Computed values

With r2SCAN+D3(BJ), we obtain for the (110) face of Al₂SiSe (I4̄2d, tetragonal) (thickness t = 10.1 Å) a calculated band gap of 0.81 eV.
With BLYP, we obtain for the (110) face of NbNiAl₂ (P4/mmm, tetragonal) (thickness t = 6.0 Å) a calculated band gap of 0.00 eV.
Calculations on a slab model of the (101̄1) surface of Ba₂Sr₇ (~10 Å thick ({811} of the parent cubic lattice), outermost Sr replaced by Ca) with HISS yield a calculated band gap of 0.00 eV.
Calculations on the (110) face of TiMoSn (I4/mmm, tetragonal) (thickness t = 6.7 Å) with DFT (r2SCAN) yield a calculated band gap of 0.00 eV.